Simulation summary

Compound & Case & Functional & Remark & Total energy (enthalpy) minus that of the AbC AcB stacking [meV per unit cell] & Interlayer separation measured between the facing planes of atoms [angstrom] \\
\hline
stack of two oppositely oriented ZrSe$_2$ monolayers halfway between the AbC AcB and AbC BaC arrangements & out-of-plane pressure of 2 GPa, stacking labeled bottom to top, anions in uppercase & DFT-LDA & not checked against measurements; rough, as the gap is nearly or fully closed & 23.28 & 2.812 \\